Simulation summary

## cleavage of hydrogen from surface-bound CH2NH2, with CH2NH and H both staying adsorbed, on NiAl(100) terminated by aluminum
RPBE//rev-vdW-DF2 results
remark: not checked against measurements
reaction energy with each species adsorbed separately: -0.34 eV

## SiH2Cl on IrSi(011) (axes b < a < c), Si termination, precovered with 7.6 Si per nm², periodic surface cell of 1.57 square nanometres
rev-vdW-DF2 results
remark: this method missed its lab check on clean surfaces
formation energy w.r.t. SiH4(g) + HCl(g) + H2(g): -1.58 eV
change in adsorbate binding energy from the clean surface (positive = weakened, negative = strengthened): 0.85 eV

## anatase TiO2 supercell of 16 formula units with 1 V substituting for Ti and 1 N for O, most stable ordering found, relaxed to zero stress, space group Pm, a ≤ b in the parent anatase cell, single domain at 0 K, clamped lattice
PBEsol results
remark: the same calculation in r2SCAN+rVV10 missed its lab check
ΔD/(ε0 ΔE) along b between E = ±1 MV/cm: 60.4
ΔPb at 1 MV/cm (stiffer polarity): 5.24 μC/cm²
stored energy density U under an electric field of 1 MV/cm in the less polarizable sense along b: 2.59 J/cm³
induced polarization ΔP at E = 1 MV/cm in the more polarizable sense of b: 5.28 μC/cm²
stored energy density at 1 MV/cm along the b axis for the softer field polarity: 2.62 J/cm³

## Rh(CH2CHCH2)(CO)2* scission to Rh(CH2CHCH)(CO)2* + H* on Si-terminated RhSi (011) (MnP structure type, axis convention b < a < c) precovered by 20.2 Rh nm⁻², periodic surface cell of 1.58 square nanometres
harmonic transition-state theory on optB88-vdW//rev-vdW-DF2 results
remark: the same calculation in rev-vdW-DF2 missed its lab check on clean surfaces' barriers; an adsorbed state may be short-lived; it may split as it lands; the barrier may be too high, as the path starts above the reactants' lowest state; may be too fast, as any rise to the separated fragments isn't counted
log10 kf(200 °C) in s⁻¹: 5.0
log10 kf(300 °C) in s⁻¹: 6.6
log10 kf(400 °C) in s⁻¹: 7.7

## monolayer of MoS2, then modified (S replaced by 2 O: 2.9 per nm²), recoil ejection of S from the surface, S sitting 2.17 Å below the top atom, 4-fold coordinated to substrate Mo, one run after a 7.75 eV kick straight out along the normal, lateral cell area 1.40 nm², 0 K
r2SCAN molecular dynamics results
change in potential energy ΔU at t = 8.1 fs: 1.31 eV
change in potential energy ΔU at t = 17.57 fs: 3.54 eV
change in potential energy ΔU at t = 27.66 fs: 4.93 eV
change in potential energy ΔU at t = 43.21 fs: 5.73 eV
change in potential energy ΔU at t = 61.12 fs: 6.32 eV
change in potential energy ΔU at t = 82.12 fs: 6.51 eV

## a-InGaZnO (In:Ga:Zn = 2:3:1), In atom (bonded to 4 O; to 5 O without the defect; 3.79 Å from the defect) at an O vacancy holding one H (charge +1; as H on metal; the missing O was bonded to 1 In, 1 Ga and 2 Zn; nearest metals Zn at 1.9 Å, Zn at 2.0 Å, Ga at 2.1 Å, In at 2.4 Å and In at 3.3 Å)
r²SCAN results
remark: such values missed their lab check, which had only other elements; a learned potential made the glass
C_Q (e²qQ/h) of ¹¹⁵In: 597 MHz
asymmetry parameter η of the electric field gradient tensor: 0.18

## zirconium monocarbide (Fm-3m), Ge diffusion by exchange with a vacancy, on the C sublattice, in a pair with one C vacancy
optB86b-vdW on r2SCAN geometries results
remark: not checked against measurements
binding energy of the solute–vacancy pair (positive values mean binding): 0.13 eV

## atomic O on MeCp-precovered (1.9 nm⁻²) Ru(0001), periodic surface cell of 1.59 square nanometres
r2SCAN+rVV10//rev-vdW-DF2 results
remark: the same calculation in rev-vdW-DF2 missed its lab check on clean surfaces
formation energy referenced to gas-phase H2O and H2: -0.67 eV

## ordered Ga0.75Al0.25P (P-43m), C substituting for P (C_{P}), atomically ordered alloy
r2SCAN with HSE06 band edges + a hydrogenic model with r2SCAN's band mass results
remark: this method missed its lab check
trap level Et − Ev (-/0): 0.08 eV
trap depth Ec − Et (-/0): 2.21 eV

## ordered Hf0.5Zr0.5O2 (Pc), Y substituting for Zr paired with a H interstitial (Y_{Zr}–H_{i}), net magnetization 1 μB (q = +1), 0 μB (q = 0), metastable geometry for q = 0
r²SCAN results
remark: the same atoms are lower as another defect; one charge would lose its carrier to a band; the host also self-traps holes; from an extrapolated curve; such barriers missed their lab check, and real ones can be far lower
classical barrier for hole capture at charge state 0 (configuration-coordinate diagram): 0.24 eV
ΔEb for h⁺ capture (Marcus), initial charge state 0: 0.25 eV

## adsorbate-free Mo(110), loss peak (mostly the Si-H stretch of SiH bonded to three Mo) in the infrared difference spectrum (after less before, reacting groups only, field normal to the surface, 20 cm-1 line width) of the step Cl* + SiH3* → SiH3Cl (earlier: SiH3Cl dissociates at its bond to Cl), slab model with a cell area of 1.1 nm²
r2SCAN+rVV10 results
remark: such values missed their lab check in r2SCAN+rVV10; the product may have lower forms
harm. freq.: 2196 cm^-1

## amorphous In-Ga-Zn oxide (In:Ga:Zn = 1:3:6), Zn atom (with a share of the trapped electrons; neighbours O at 1.95, 2.06 and 2.10 Å; nearest metal Zn at 2.42 Å; 2.85 Å from the defect) at interstitial H (charge -1; as a hydroxyl; nearest metals Zn at 2.6 Å, Zn at 2.7 Å, Zn at 2.9 Å, Ga at 3.0 Å and In at 3.2 Å)
LAK on r2SCAN geometries results
remark: such values missed their lab check; a learned potential made the glass; it may ionize in a larger cell; metals trap two of the electrons, and in HSE06 such forms are almost never as stable as charge +1
⁶⁷Zn quadrupolar coupling constant C_Q: -20.9 MHz
asymmetry parameter η of the electric field gradient tensor: 0.71

## amorphous indium zinc oxide with an atomic In:Zn ratio of 1:2, O atom (bonded to 1 In and 3 Zn; 3.18 Å from the defect) at an O vacancy (charge +2; the missing O was bonded to 1 In and 3 Zn; nearest metals Zn at 2.5 Å, In at 2.8 Å, Zn at 2.9 Å, Zn at 3.0 Å and Zn at 3.1 Å)
LAK on r2SCAN geometries results
remark: such values missed their lab check; a learned potential made the glass
electric quadrupole coupling constant C_Q of the O-17 nucleus: 2.88 MHz

## corundum (aluminium oxide), C substituting for Al paired with Ga substituting for Al (C_{Al}–Ga_{Al}), ground-state structure at each charge state q
HSE06 results
remark: the supercell may bias an open shell's anisotropy; not checked against measurements
lowest principal value of the elastic dipole tensor for q = +2, EF = E_VBM (positive = expansive): 0.2 eV
second-largest principal value of the elastic dipole tensor Pij at q = +2 with the Fermi level at the valence band edge (positive sign for expansion): 2.4 eV
largest principal value of the elastic dipole tensor in charge state +2 with the Fermi level at the VBM (positive for lattice expansion): 27.2 eV

## α-cristobalite SiO2(101) with 4.9 single silanols per nm², band of the O-H stretch of weakly hydrogen-bonded OH bonded to Si (the lower in wavenumber of 2 such; one mode per cell) at the reacting site before the step O-H* + GaMe3 → O-GaMe2* + CH4, 1.6 nm² cell
r2SCAN+rVV10 results
remark: not checked against measurements
IR intensity per cell with the field normal to the surface: 18 km/mol

## V_Si near the SiO2/Si0.25Ge0.75(001) interface (Si0.25Ge0.75 strain-relaxed), z = 0.2 Å into a-SiO2 (z = 0 at interface 1), bonding neighbors: 2 O, 2 Si
r²SCAN results
remark: one site in one model; one charge is only metastable; the defect moves or rebonds away from this site; includes a wider rearrangement of the stack; not converged with the cell's size; the same calculation in HSE06 missed its lab check
(0/-2) charge transition level above the VBM of Si0.25Ge0.75: 0.56 eV

## individual V atom on an uncovered GaN(10-10) substrate
transition-state theory on r2SCAN+rVV10 results
remark: this method missed its lab check on barriers; a lower site may have been missed; the adatom is metastable, as it's lower once it enters or rearranges the surface; assumes that the spin changes freely along the path; functionals disagree on its spin
rate constant k_hop(25 °C) per path, second easiest direction: 4.7e-22 s⁻¹
rate constant k_hop(100 °C) per path, second easiest direction: 4.2e-15 s⁻¹
rate constant k_hop(250 °C) per path, second easiest direction: 3.6e-07 s⁻¹
rate constant k_hop(400 °C) per path, second easiest direction: 0.0090 s⁻¹

## β-Ga2O3 (C2/m), F on O's site next to Ti on Ga's site, charge +1, spin 1/2, on the O site with 3 Ga at a mean 1.91 Å and the Ga site with 6 O at a mean 2.00 Å, about C1 symmetry, nucleus: Ti with 5 O at 1.95 to 2.14 Å and 1 F at 2.14 Å, part of the defect and with the most spin
r2SCAN on HSE06 geometries results
remark: transition-metal guests' couplings missed their lab check; the orbital term is left out, and may be large; in a test radical the isotropic part was over 25% off the all-electron value
A_dip(⁴⁷Ti) (A∥ = A_iso + 2A_dip): 16.5 MHz

## amorphous indium gallium oxide with an atomic In:Ga ratio of 1:2, O atom (bonded to 1 In and 2 Ga; 3.08 Å from the defect) at an O vacancy holding one H (charge +1; as H on metal; the missing O was bonded to 2 In and 2 Ga; nearest metals Ga at 1.9 Å, In at 2.1 Å, In at 2.3 Å, Ga at 2.5 Å and Ga at 3.7 Å)
r²SCAN results
remark: not checked against measurements; a learned potential made the glass; the structure isn't a minimum in HSE06; without the cell's charged background, about 0.2 eV higher per unit of positive charge; with the core hole its sign may differ
O 1s binding energy shift in the initial-state approximation, relative to the O mean in the pristine film: 0.36 eV
initial-state ΔBE(O 1s) vs. the same atom without the defect: 0.13 eV

## W adatom on Nb(110)
r2SCAN+rVV10 results
nearest-neighbour distance to Nb at the preferred adsorption site: 2.43 Å
Δz from the clean surface's topmost atom, at the most stable binding site: 1.62 Å
q_Bader at the most stable adsorption site: -0.64 e
magnitude of the adatom's Hirshfeld magnetic moment (spin only) at the lowest-energy site: 0.00 μ_B

## Si–Si bond rupture in aqueous medium with NH3 as the etching species (silicon represented by the cluster Si(SiH3)2(OH)–SiH3), adduct-free direct alternative to the lowest reaction path identified, at 1 M etchant with 3 more explicit waters
PBE0-D3(BJ)/SMD//B3LYP-D4 results
remark: this method missed its lab check
Gibbs free energy barrier at 25 °C (largest rise from the reactants or any preceding minimum): 121.5 kJ/mol

## Si (Fd-3m) with Be on 3.12% of the Si sites (1.5×10²¹ cm⁻³), periodic array of neutral dopants, at the undoped r2SCAN lattice, no spin-orbit coupling
LAK on r2SCAN geometries results
remark: the same calculation in HSE06 missed its lab check; the band is ill-defined at some k-points
hole optical effective mass: 0.461 m₀
unscreened plasma energy ħω_p: 3.04 eV

## amorphous Ga-Zn oxide (Ga:Zn = 1:1), Ga atom (bonded to 4 O; 3.68 Å from the defect) at interstitial H (charge -1; as H on metal; nearest metals Zn at 1.7 Å, Zn at 1.7 Å, Zn at 2.8 Å, Zn at 3.1 Å and Ga at 3.2 Å)
r²SCAN results
remark: not checked against measurements; a learned potential made the glass; usually not the lowest form at this charge; without the cell's charged background, about 0.2 eV higher per unit of positive charge; with the core hole its sign may differ
Ga 1s binding energy shift in the initial-state approximation, relative to the Ga mean in the pristine film: 0.23 eV
initial-state ΔBE(Ga 1s) vs. the same atom without the defect: 0.01 eV

## subsurface O interstitial in TiSi(210) (Si/Ti termination), axes b < c < a, 1.0 O atoms/nm², most stable site 2.15 to 4.3 Å deep
BEEF-vdW on rescaled rev-vdW-DF2 geometries results
remark: the same calculation in rev-vdW-DF2 missed its lab check on pure metals
absorption energy (O referenced to gas-phase H2O − H2, negative = exothermic): 0.90 eV
E_rel with respect to O_ads: 2.40 eV